Computed values

Task: estimate the r2SCAN+U result for KCr<sub>2</sub>F<sub>6</sub> (I-4m2, no. 119).
Answer: computed E<sub>g</sub>^dir 1.12 eV